compound; space group; case; method; remark; result
ordered Hf0.5Zr0.5O2; Pc, #7; silicon substitutional on hafnium (Si(Hf)), μ_tot(q = +1) = 1 μB, μ_tot(q = 0) = 0 μB; DD-r²SCAN; "it has rearranged away from the named sites; such values missed their lab check"; "effective phonon energy (charge +1, along the +1/0 configuration coordinate) 30 meV; relaxation energy (charge 0, from the geometry of charge +1) 1.61 eV; Huang Rhys factor (charge 0, from the geometry of charge +1) 49; effective phonon energy (charge 0, along the +1/0 configuration coordinate) 29 meV; emission width at 0 K (electron capture at charge +1) 0.59 eV"
anatase (titanium dioxide); -; nickel substitutional on titanium (Ni(Ti)), μ_tot(q = +1) = 1 μB, μ_tot(q = 0) = 0 μB; DFT-HSE06; "the same atoms are lower as another defect; a lower electronic state was found; such values missed their lab check"; "effective phonon energy (charge +1, along the +1/0 configuration coordinate) 34 meV; relaxation energy (charge 0, from the geometry of charge +1) 1.37 eV; Huang Rhys factor (charge 0, from the geometry of charge +1) 27; effective phonon energy (charge 0, along the +1/0 configuration coordinate) 46 meV; emission width at 0 K (electron capture at charge +1) 0.57 eV"
baddeleyite-type hafnium oxide; -; aluminum–aluminum defect pair (Al(Hf)–Al(Hf)), total magnetic moment 1 μB for q = -1 and 0 μB for q = -2, metastable configuration at q = -1; DFT-HSE06; "one charge is never the lowest (negative U); such values missed their lab check"; "effective phonon energy (charge -1, along the -1/-2 configuration coordinate) 32 meV; relaxation energy (charge -2, from the geometry of charge -1) 1.59 eV; Huang Rhys factor (charge -2, from the geometry of charge -1) 39; effective phonon energy (charge -2, along the -1/-2 configuration coordinate) 36 meV; emission width at 0 K (electron capture at charge -1) 0.67 eV"
alpha-quartz silica; P3221, #154; gallium–zirconium defect pair (Ga(Si)–Zr(Si)), total magnetic moment 2 μB for q = +1 and 1 μB for q = 0, metastable configuration at q = 0; DFT-r2SCAN; "it has rearranged away from the named sites; the same atoms are lower as another defect; one vibration describes it poorly; one charge would lose its carrier to a band; such values missed their lab check"; "effective phonon energy (charge +1, along the +1/0 configuration coordinate) 30 meV; Huang Rhys factor (charge 0, from the geometry of charge +1) 73; effective phonon energy (charge 0, along the +1/0 configuration coordinate) 34 meV; emission width at 0 K (electron capture at charge +1) 0.49 eV"